r²SCAN+U gives MnV2O4 (space group P1, No. 1) a nearest-neighbour bond length d(V–O) of 1.91 Å and a nearest-neighbour bond length d(Mn–O) of 2.00 Å.
r2SCAN predicts that Ta5Ru (space group P4/mmm, No. 123) has a formation energy from the elements of -0.2 eV atom⁻¹.
r²SCAN+rVV10 gives C9H8CuN4O3 (space group P-1, No. 2) a C45 of -3.0 GPa, a C46 of -0.7 GPa and a C56 of 2.8 GPa.
r2SCAN gives Ti3InN (space group Pm-3m) (remark: With all its spins parallel, the crystal lies 8.0 meV per spin above this order in r2SCAN, which is far more than in the model. So its spins don't follow the model, and none of these values can be relied on) a mean combined spin moment of each Ti atom and the polarization it induces of 0.53 μ_B.